Calculations on an O atom (bonded to 3 In and 1 Ga; 3.23 Å from the defect) at an O vacancy holding one H (charge -1; as H on metal; the missing O was bonded to 2 Ga and 1 Zn; nearest metals Zn at 1.5 Å, Ga at 1.7 Å, Ga at 2.1 Å, In at 3.3 Å and In at 3.8 Å) in amorphous InGaZnO₄ with a low mass density of 5.24 g cm⁻³ with LAK on r2SCAN geometries (remark: such values missed their lab check; a learned potential made the glass; metals trap two of the electrons, and in HSE06 such forms are almost never as stable as charge +1) yield an oxygen-17 quadrupolar coupling C_Q of 1.92 MHz.